Calculated properties

r2SCAN ΔSCF on r2SCAN+rVV10 geometries predicts that a C atom (in C9H23HfN2O; bonded to 3 H and N; 3.9 Å above the adsorbate-free surface's top heavy atom) of the adsorbed product of the step O-Hf(NEtMe)3* + iPrOH → O-Hf(NEtMe)2(OiPr)* + HNEtMe (earlier: Hf(NEtMe)4 binds at O-H and loses NEtMe as HNEtMe) on α-cristobalite SiO2(101) surface with 4.9 single silanol groups per nm² (surface coverage 0.61 nm⁻²) (remark: its lab check passed, but had no case like this; the product may have lower forms) has a C 1s core ionization energy (relative to the vacuum level of the surface with no adsorbate, calibrated using one experimental peak) of 290.61 eV.